- LaYO3 [P3m1], +3% uniaxial strain along [11-20]: GW (G0W0@PBE) calculated bandgap energy 5.48 eV
- MgPbSSe [P3m1]: LDA electron effective mass m* 0.41 m_0